Simulation summary

[DFT-r2SCAN] boron arsenide (BAs) (#216), O on As's site at the B core of the 30° Shockley partial, Burgers vector 1/6⟨112⟩, line along ⟨110⟩, glide plane (111), core structure: glide set, with its core atoms paired along the line, one defect per 13.5 Å of line: distance from O to its nearest atom (in the bulk, charge 0) = 1.45 Å, Löwdin charge of O (in the bulk, charge 0) = -0.42 e, Hirshfeld moment of O (in the bulk, charge 0) = 0.05 μB, relaxation volume (in the bulk, charge 0) = -2.3 Å³
[DFT-r2SCAN] gallium(III) arsenide (GaAs) (#216), O on As's site at the perfect screw dislocation, Burgers vector 1/2⟨110⟩, line along ⟨110⟩, core structure: glide set, reconstructed with a double period, one defect per 16.0 Å of line: distance from O to its nearest atom (in the bulk, charge +1) = 2.01 Å, Löwdin charge of O (in the bulk, charge +1) = -0.67 e
[DFT-r2SCAN] carbon (C) (#227), interstitial O at the 30° Shockley partial, Burgers vector 1/6⟨112⟩, line along ⟨110⟩, glide plane (111), core structure: glide set, with its core atoms paired along the line, one defect per 10.1 Å of line: distance from O to its nearest atom (in the bulk, charge 0) = 1.27 Å, Löwdin charge of O (in the bulk, charge 0) = -0.30 e, relaxation volume (in the bulk, charge 0) = 10.0 Å³